According to PBE+D3(BJ), PbSnCl6 (R3) (remark: without LO-TO splitting) has a highest-frequency Γ mode without LO–TO splitting of 286 cm-1.